Simulation summary

CsYCd2Te4 [C2/m]
functional: r²SCAN+rVV10
net spin moment: 0.00 μB/atom

Pd3Se2 [R32]
functional: r2SCAN
net spin moment: 0.00 μB/atom

MgCd5Si6P12 [Pc]
functional: HSEsol
net spin moment: 0.00 μB/atom

Ga2Al3B3O12 [P2_1/c]
functional: r2SCAN
net spin moment: 0.00 μB/atom

BaPtH3 [I4/mmm]
functional: r²SCAN+rVV10
net spin moment: 0.00 μB/atom

WRu3 [P6_3/mmc]
functional: r2SCAN
net spin moment: 0.00 μB/atom

Cd4Sn3 [R-3m]
functional: r2SCAN
net spin moment: 0.00 μB/atom

PdAu [I4_1/amd]
functional: r2SCAN
net spin moment: 0.00 μB/atom

PtAl2V2Te7 [P-3m1]
functional: r²SCAN+rVV10
net spin moment: 0.00 μB/atom

NaSbTeO6 [P312]
functional: r²SCAN+rVV10
net spin moment: 0.00 μB/atom

ScHf2N3 [Immm]
functional: PBEsol
net spin moment: 0.00 μB/atom

Fe2Co7Al2B8 [Immm]
functional: r2SCAN
net spin moment: 0.00 μB/atom

ScZrSe2 [P-6m2]
functional: PBEsol
net spin moment: 0.00 μB/atom

chromic sulfide [R-3c]
functional: r2SCAN
net spin moment: 1.20 μB/atom

Hf2CS MAX phase
functional: r2SCAN
net spin moment: 0.00 μB/atom

NaAgZn4Sc2O8 [P6_3/mmc]
functional: r2SCAN
net spin moment: 0.00 μB/atom